{"formula": "ordered LiGaS₀.₂₅Se₁.₇₅", "sg": "P3m1", "xc": "DFT-LDA", "remark": "doubtful: it includes the strain energy of another functional's geometry", "enthalpy of formation [eV atom⁻¹]": -0.55}
{"formula": "LiCu4PBi2", "sg": "P4/mmm", "xc": "PET-MAD-S 1.6 (machine-learned potential)", "enthalpy of formation [eV atom⁻¹]": 0.02}